- Si3N4(0001) (β phase, NH2: 6.0 nm⁻², NH: 6.0 nm⁻²), C atom (in a molecule with no bond to the surface; bonded to 3 H and C) of intact adsorbed BuOH, adsorbed at an areal density of 0.67/nm²: HSE06 ΔSCF on r²SCAN+rVV10 geometries (remark: not checked against measurements) core-level C 1s binding-energy shift (relative to C bonded to 3 H and C in gaseous BuOH) -1.23 eV
- α-cristobalite SiO2(101) slab with single (Q3) silanols at a coverage of 4.9 nm⁻², C atom (in C12H14Y; bonded to 3 C and Y; one of 2 alike) of the adsorbed product of the step O-H* + Y(MeCp)3 → O-Y(MeCp)2* + MeCpH, adsorbed at an areal density of 0.61/nm²: HSE06 ΔSCF on r²SCAN+rVV10 geometries (remark: not checked against measurements; the product may have lower forms) core-level C 1s binding-energy shift (relative to C bonded to 3 C and Y in gaseous Y(MeCp)3) -0.26 eV